DFT results

crystal & case & theory & remark & length of the shortest carbon–carbon bond [Å] & longest C-C bond distance [Å] & bond length d(C-Ru) [Å] & z − z(top heavy atom of the adsorbate-free surface) [Å] \\
\hline
amorphous Si3N4 with 4.3 NH2 and 4.3 NH per nm² & C atom (in a molecule with no bond to the surface; bonded to 3 C and Ru; one of 2 alike) of intact adsorbed Ru(EtCp)2, coverage 0.86 per nm² & r2SCAN+rVV10 & one small patch, and a learned potential made the glass; the surface is metastable, as it has a lower form & 1.43 & 1.50 & 2.19 & 2.3 \\